The (1 0 1) face of Cs₂PoCl₂Br₄ (I4/mmm, no. 139) (6.3 Å film) was studied in HISS+SOC, where its electron affinity equals 4.24 eV.
A two-dimensional (2D) nanosheet of ZrMoSe₄ (Cm, no. 8) (2 layers) was studied in optPBE-vdW (remark: doubtful), where its electron affinity equals 5.76 eV.